First-principles data

1. La5Ge2Te (space group Fmmm, orthorhombic), Al_Ge (site 2 of 2), 1 of 8 replaced: DFT-LDA (remark: doubtful: it includes the strain energy of another functional's geometry) substitution energy 1.18 eV
2. Sr2Pt4AlGe3 (space group P-4m2, tetragonal), In_Ge (4-fold site), 1 of 12 replaced: r2SCAN+SOC substitution energy 0.19 eV
3. Ag2ClF2 (space group Fddd, orthorhombic), Se_Cl, 1 of 6 replaced: r2SCAN meta-GGA substitution energy 1.27 eV
4. In3GaTeSe3 (space group Cm), S substituting for Te (next to 3 In), 1 in 6: HSE06+D3(BJ) (remark: doubtful: it includes the strain energy of another functional's geometry) substitution energy -0.98 eV
5. TaNbCo5Ni (space group P4/mmm, tetragonal), Fe_Co (next to 8 Co and 4 Nb), 1 of 20 replaced: r2SCAN+rVV10 (remark: doubtful: it includes the strain energy of another functional's geometry) substitution energy -0.76 eV
6. Ca2AgSi3 (space group Fmmm, orthorhombic), Pd_Ag, 1 of 4 replaced: rMS-RPBEl (remark: doubtful: it includes the strain energy of another functional's geometry) substitution energy -1.22 eV
7. Ir2CoGa4 (space group R-3m), Rh substituting for Ir, 1 in 8: GGA-PBEsol substitution energy -0.39 eV
8. MgB7 (space group Imma, orthorhombic), Ge_B (site 5 of 5), 1 of 56 replaced: SevenNet-0+D3(BJ) (machine-learned potential) substitution energy 2.00 eV
9. LaRh6Se8 (space group R-3, rhombohedral), N_Se (3-fold site), 1 of 16 replaced: GGA-PBEsol substitution energy 1.48 eV
10. SbAsTe3 (space group C2/m), S substituting for Sb, 1 in 6: HSE06+D3(BJ) (remark: doubtful: it includes the strain energy of another functional's geometry) substitution energy 1.50 eV
11. BaPbTa2O6 (space group Cmmm, orthorhombic), S_O (6-fold site), 1 of 18 replaced: SevenNet-l3i5 (machine-learned potential) substitution energy 4.01 eV
12. AuCu7Sn8 (space group P2/m), In substituting for Sn (site 3 of 3), 1 in 16: SOGGA (remark: doubtful: it includes the strain energy of another functional's geometry) substitution energy 0.15 eV
13. Ca5Pt2 (space group P-1), Y substituting for Ca (10-fold site), 1 in 20: HSE06 hybrid DFT (remark: doubtful: it includes the strain energy of another functional's geometry) substitution energy -0.12 eV
14. V2Ru (space group I4/mmm), Fe substituting for Ru, 1 in 9: MACE-MPA-0 (machine-learned potential) substitution energy 0.65 eV
15. KIO3 (space group R3c, rhombohedral), Cd_K, 1 of 6 replaced: rSCAN (remark: doubtful: it includes the strain energy of another functional's geometry) substitution energy 3.68 eV
16. Ti4O5 (space group I4/m, tetragonal), Pb_Ti, 1 of 16 replaced: GGA-PBEsol substitution energy 6.60 eV
17. WTiSi3C5 (space group P3m1, trigonal), N_C (next to 1 Si and 3 Ti), 1 of 20 replaced: HSE06 hybrid DFT (remark: doubtful: the cells may differ in a second way, such as a distortion that only some of them made, so their differences needn't come from the stated change) substitution energy -2.61 eV
18. FeSi-type PdAl, Ge_Al, 1 of 16 replaced: DFT-LDA (remark: doubtful: it includes the strain energy of another functional's geometry) substitution energy 0.82 eV
19. Cd3ZnS3Te (space group P1, triclinic), Sb_Cd (site 2 of 6), 1 of 12 replaced: HSE06 hybrid DFT substitution energy 2.58 eV
20. Au5Ag2Zn5 (space group C2/m), Co substituting for Au (next to 4 Ag, 2 Au and 6 Zn), 1 in 15: GGA-PBEsol substitution energy 0.96 eV
21. YCuSe2 (space group P2_1/c, monoclinic), La_Y, 1 of 8 replaced: PET-MAD-S 1.6 (machine-learned potential) substitution energy -0.36 eV
22. Ba2MnO3 (space group C2/c, monoclinic), Sr_Ba (site 2 of 2), 1 of 8 replaced: HSE06 hybrid DFT (remark: not the ground state) substitution energy -0.03 eV
23. SrCaMnSe3 (space group Cmcm), Ag substituting for Mn, 1 in 6: r2SCAN+rVV10 (remark: not the ground state) substitution energy 1.74 eV
24. Ga7N2P3As2 (space group P1, triclinic), C_N (site 2 of 2), 1 of 4 replaced: r2SCAN+D3(BJ)-ATM (remark: doubtful) substitution energy 1.79 eV